Calculated properties

Task: estimate the PBEsol ΔSCF on r2SCAN+rVV10 geometries result for a Zr atom (in C6H17N3Zr; bonded to 3 N and C, and to 2 O of the surface) of the adsorbed product of the step O-Zr(NMe2)3* + O → O-Zr(NMe2)2(NMeCH2)* + OH (earlier: Zr(NMe2)4 binds at O-H and loses NMe2 as HNMe2) on α-cristobalite SiO2(101) with 4.9 single silanols per nm² (coverage 0.61 per nm²) (remark: not checked against measurements; the product may have lower forms; less sure for a transition metal in a compound).
Answer: Zr 3d5/2 CLS relative to Zr bonded to 4 N in gaseous TDMAZ 0.72 eV

Task: estimate the r2SCAN+rVV10 result for the etch step (*Ge)3GeH + Br(g) → (*Ge)3Ge• + HBr(g) (Br• taking H) on hydrogen-terminated germanium (111) with one Ge-H bond per top-layer atom (simulation box with 1.25 nm² in-plane area) (remark: this method missed its lab check on barriers; no saddle was found; semilocal DFT tends to lower or remove radicals' barriers).
Answer: E_a from the start of the path 0.00 eV and max(E_later − E_earlier) over all pairs of states on the reaction pathway, desorption included 0.27 eV

Q: What does rev-vdW-DF2 give for the band of the skeletal bend at C bonded to C and three F (mixed with the antisymmetric C-F stretch of CF bonded to C and two F; skeletal bend at C bonded to C and two O; the 2nd highest in wavenumber of 4 such; one mode per cell) at the reacting site after the step OH* + CF3COOH → O2CCF3* + H2O on hydroxylated (1̄11) surface of monoclinic HfO₂ with 2.3 terminal OH/nm² and 2.3 bridging OH/nm² (computational cell 1.3 nm² in area) (remark: not checked against measurements; the product may have lower forms)?
A: The IR intensity per cell with the field normal to the surface is 0.5 km/mol.

Q: What does rev-vdW-DF2 give for the SiH₃N(CH₃)₂* → SiH₂N(CH₃)₂* + H* step on RhSi(011) with Si termination, MnP prototype, axes b < a < c, and 10.1 F per nm² preadsorbed (slab area 1.58 × 10⁻¹⁴ cm² per cell) (remark: the layer has a lower arrangement that the search missed; the surface itself rearranges; counts from the reactant's rearranged layer; may include a further rebuilding of the surface)?
A: The transition-state Si–H bond length for the bond being broken is 1.87 Å, the magnitude of the imaginary frequency at the transition state in the rigid-slab approximation is 283 cm⁻¹, the net Bader charge on the adsorbate in the activated complex is 0.46 e and the ZPE correction to E_a,fwd is -0.03 eV.

Task: estimate the DFT-PBEsol result for Nb_5 on clean GaAs(110) (most stable cluster geometry obtained, surface reaction not included) (remark: the same calculation in r2SCAN+rVV10 missed its lab check; an atom lies within the surface; rests on an intact structure that is metastable against reacting with the surface; the program warned about an electronic state).
Answer: E_b = (E_slab + n E_atom − E_cluster/slab)/n 6.44 eV

Task: estimate the rev-vdW-DF2 result for the reaction Al(dmap)Cl* → AlCl* + dmap* on Al-terminated NiAl(100) (dmap: 1-dimethylamino-2-propoxide) (remark: this method puts whole depositions too far uphill).
Answer: Δ_rE for separately adsorbed species -0.18 eV

Q: What does rev-vdW-DF2 on r2SCAN+rVV10 geometries give for one HCl molecule in a-GeSe₂ (energetically preferred site in one glass model, centered 3.51 Å from the nearest atom of the unperturbed network, closest approach H–Se at 2.40 Å) (remark: not checked against measurements; a learned potential made the glass)?
A: The E_sol (vs. free gas, < 0 if bound) is -0.48 eV.

Task: estimate the RPBE result for Si diffusion along the coincidence interface of Rh(111) with bcc Ta(110) (coincidence lattice with 6:5 surface cells, θ = 19.5°, ε(Ta) = -0.4%, -2.4%) (remark: the same calculation in r2SCAN missed its lab check; an idealized interface; metastable, as the host can rebuild around the defect).
Answer: energy of the Si_Rh–v_Rh pair above the most favourable Si configuration there 1.03 eV

Q: What does r2SCAN on PBEsol geometries give for a-Ru₃₀W₄₅C₂₅ (melt-and-quench method) (remark: a learned potential made the glass)?
A: The rough relative contribution of ruthenium to the PDOS at the Fermi level is 46 %, the rough relative contribution of tungsten to the PDOS at the Fermi level is 51 % and the rough relative contribution of carbon to the PDOS at the Fermi level is 3 %.

Q: What does RPBE//rev-vdW-DF2 give for cyclo[C(O)CHCHCHCHCH]* + * → cyclo[CCHCHCHCHCH]* + O* over Rh(100)?
A: The activation barrier relative to the adsorbed reactant is 1.56 eV.

Task: estimate the DD-RSH-CAM result for a Na-on-Ga substitution in luzonite-type Ga₀.₇₅Al₀.₂₅As (ordered alloy).
Answer: emission linewidth at 300 K for electron capture by the -1 charge state 0.25 eV

Q: What does r2SCAN+rVV10 give for a Co atom (in C6H5CoO; bonded to 6 C, and to Ti of the surface) of the adsorbed product of the step CoCp(CO)2 → Co(C5H5)(CO)* + CO* on pristine TiN(100) (coverage 0.86 × 10¹⁴ cm⁻²) (remark: the product may have lower forms)?
A: The shortest Co-C bond distance is 1.65 Å, the maximum bond distance r_max(Co–C) is 2.12 Å, the adsorbate–surface Co–Ti bond length is 2.37 Å and the vertical distance above the highest heavy atom of the adsorbate-free surface is 2.6 Å.

Task: estimate the rev-vdW-DF2 result for the dissociation of adsorbed MoF₅ into adsorbed MoF₄ and F on Zn-precovered Mo(110) (14.3 Zn atoms per nm²) (slab area 1.12 × 10⁻¹⁴ cm² per cell) (remark: this method missed its lab check on clean surfaces' barriers; the barrier may be too high, as the path starts above the reactants' lowest state).
Answer: activation barrier relative to the adsorbed reactant 0.29 eV, E_TS − E(gas-phase reactant) -0.93 eV and difference in gas-referenced transition-state energy between the covered and clean surfaces (covered − clean) 2.98 eV

Q: What does DFT-HSE06 give for a Pd-on-Ti substitution in tetragonal SrTiO₃ (spin magnetic moments of 1 and 2 μB in charge states -1 and -2, respectively) (remark: the carrier changes its orbital on the way; depends on the cell's size; may include a distortion of the host itself; such barriers missed their lab check, and real ones can be far lower)?
A: The classical electron trapping barrier from configuration-coordinate potential energy curves, defect charge -1 before capture is 0.00 eV, the Marcus barrier for conduction-band electron capture by the -1 charge state is 0.00 eV and the Marcus activation energy for hole capture by the defect in charge state -2 is 0.23 eV.

Task: estimate the PBEsol on HSE06 geometries result for a N monovacancy complexed with a C-on-B substitution in hexagonal BN (at the measured lattice, charge -1, spin 1/2, about C1 symmetry, nucleus: B with 3 N at 1.46 to 1.56 Å, 3.03 Å from the atom with the most spin) (remark: this charge is never the stable one).
Answer: ¹¹B Fermi contact term A_iso -1.29 MHz, A_dip(¹¹B) (A∥ = A_iso + 2A_dip) 1.10 MHz, boron-11 quadrupole coupling constant (QCC) 2.92 MHz and N↑ − N↓ in the atom's Voronoi cell 0.021 electrons

Q: What does ωB97X-D3(BJ) give for the bimolecular gas-phase abstraction step GeH₃ + WCl₅ → GeH₃Cl + WCl₄?
A: The first reactant's reacting W–Cl bond length is 2.30 Å, the Mayer bond index for the W-Cl bond that reacts in the first reactant is 1.10 and the Hirshfeld partial charge on the W atom of the first reactant is 0.51 e.